DFT results

[r2SCAN] orthorhombic V6CrRu (Cmmm): enthalpy of formation = -0.17 eV per atom
[PET-OMat-S (machine-learned potential)] trigonal In2NP (P3m1), P3m1 ordering, 38% unlike pairs: enthalpy of formation = 0.06 eV per atom
[r2SCAN] CaLa2HfO6 (P-6m2): enthalpy of formation = -3.52 eV per atom
[HSE06] SrCuTe2 (Cmcm) (remark: doubtful: it includes the strain energy of another functional's geometry): enthalpy of formation = -0.92 eV per atom
[r2SCAN] orthorhombic Ba2ZnAsBi (Cmc2_1): enthalpy of formation = -0.99 eV per atom
[HSE06] tetragonal BaSrCaFeSe6 (P4_2/mmc) (remark: doubtful: it includes the strain energy of another functional's geometry): enthalpy of formation = -1.05 eV per atom
[r2SCAN] orthorhombic FeCo4Pt6Rh (Pmm2) (remark: doubtful: it includes the strain energy of another functional's geometry): enthalpy of formation = -0.16 eV per atom
[MACE-MPA-0 (machine-learned potential)] tetragonal Au2AgSn (P4/mmm): enthalpy of formation = -0.07 eV per atom
[r2SCAN] tetragonal Ti5Mo4Co (P4/mmm): enthalpy of formation = -0.10 eV per atom
[SCAN] tetragonal La2Li3AlPb4 (P-4m2) (remark: doubtful: it includes the strain energy of another functional's geometry): enthalpy of formation = -0.59 eV per atom
[PBEsol] TiTa4Re5 (P4/mmm): enthalpy of formation = -0.41 eV per atom
[WC] tetragonal KLiWO4 (I-4): enthalpy of formation = -2.26 eV per atom
[PET-OMat-S (machine-learned potential)] tetragonal Pt5NiPdSi2 (I-4m2): enthalpy of formation = -0.37 eV per atom
[WC] orthorhombic HfIrSi (Pnma) (remark: doubtful: it includes the strain energy of another functional's geometry): enthalpy of formation = -1.11 eV per atom
[LDA] Mg2AgAlS4 (Aem2) (remark: doubtful: it includes the strain energy of another functional's geometry): enthalpy of formation = -1.17 eV per atom
[r²SCAN+D3(BJ)] Hf2SnSSe5 (Cm): enthalpy of formation = -1.18 eV per atom
[HSE06] tetragonal Hf2NbGe2 (P4/mbm) (remark: doubtful: it includes the strain energy of another functional's geometry): enthalpy of formation = -0.78 eV per atom
[PBEsol] tetragonal TiPt9Cu2 (I4/mmm), I4/mmm ordering, 56% unlike pairs: enthalpy of formation = -0.38 eV per atom
[PBEsol] ZnHgSSe (P3m1): enthalpy of formation = -0.43 eV per atom
[LDA] In2Al5P7 (R3m) (remark: doubtful: it includes the strain energy of another functional's geometry): enthalpy of formation = -0.47 eV per atom
[r2SCAN] monoclinic KGaS2 (C2): enthalpy of formation = -1.17 eV per atom
[PBEsol] trigonal Co8NiIr (P3m1): enthalpy of formation = 0.05 eV per atom
[rev-vdW-DF2] trigonal Sn3Si5C8 (P3m1): enthalpy of formation = 0.64 eV per atom
[PBEsol] rhombohedral PbNiC2O6 (R-3m): enthalpy of formation = -1.22 eV per atom
[r2SCAN] orthorhombic Mg3YLu2Ir2Au (Amm2): enthalpy of formation = -0.75 eV per atom
[r2SCAN] Ba3Zn2O5 (Immm): enthalpy of formation = -2.26 eV per atom
[OFR2] monoclinic MnS6F2 (C2/m) (remark: doubtful: it includes the strain energy of another functional's geometry): enthalpy of formation = -0.66 eV per atom
[PBEsol] trigonal MgZnS2 (P3m1): enthalpy of formation = -1.11 eV per atom
[r2SCAN] orthorhombic Ba2Co3P3 (Immm): enthalpy of formation = -0.64 eV per atom
[r2SCAN] tetragonal CuScTe2 (I-42d): enthalpy of formation = -0.76 eV per atom
[MS-PBEl] La2Pd4In3Si (P-4m2): enthalpy of formation = -0.70 eV per atom
[MACE-MPA-0 (machine-learned potential)] monoclinic HfZr2MoN4 (C2): enthalpy of formation = -1.41 eV per atom